Ag2CeYSe4 in C2/m, (100)-oriented surface, t_film = 12.3 Å
functional: GGA-PBEsol
ionization potential: 3.82 eV

low cristobalite (silica), (001)-oriented surface, t_film = 10.6 Å
functional: GGA-PBE
ionization potential: 8.11 eV
experiment: SiO2 (amorphous): ionisation energy 9.4 eV

In2SSe2 in Cm, 2D sheet, 1-layer-thick film
functional: PBE+D3(BJ)
remark: doubtful
ionization potential: 6.22 eV

ordered GaAs0.4Sb0.6 in Imm2, (100)-oriented surface, t_film = 6.3 Å
functional: GGA-PBEsol
ionization potential: 4.79 eV

GaAlAs2, (11-20) film, about 10 Å thick ({110} on the underlying cubic axes), with P for the outermost As
functional: PBE0@PBE
ionization potential: 6.02 eV

Ge2Sc2SeTe4 in Cm, (010)-oriented surface, t_film = 8.6 Å
functional: GGA-PBEsol
ionization potential: 4.78 eV

Ge2Sb2Se5 in Cm, (010) surface, 11.2 Å film
functional: GGA-PBEsol
ionization potential: 4.49 eV

trirutile MgBi2O6, (100)-oriented surface, t_film = 7.3 Å
functional: GGA-PBEsol
ionization potential: 7.85 eV

As2S3 (arsenic trisulfide) in P2_1/c, 2D sheet, number of layers: 2
functional: PBE+D3(BJ)
ionization potential: 5.71 eV

rutile GeO2 in P42/mnm, (100) surface, 20.1 Å film
functional: revPBE
ionization potential: 8.08 eV

orthorhombic CaTiO3 in Pnma, (001) surface, 8.0 Å film
functional: HSE
ionization potential: 7.13 eV

MoSSe, neutral Se-on-S antisite in a sheet, 36-atom cell
functional: GGA-PBE
remark: doubtful
ionization potential: 5.27 eV

ordered Sn0.5Ge0.5Se in Pmc2_1, 2D sheet, 1-layer-thick film
functional: rev-vdW-DF2
remark: doubtful
ionization potential: 4.48 eV

GaAlS3 in C2/m, (100)-oriented surface, t_film = 22.7 Å
functional: HSE06@PBE
ionization potential: 6.75 eV

In2GaAlN4 in Cm, (010) surface, 5.0 Å film
functional: HSE06@PBE
ionization potential: 6.09 eV

MgCdCl4 in C2/m, sheet, 2 layers
functional: r2SCAN+rVV10
ionization potential: 8.28 eV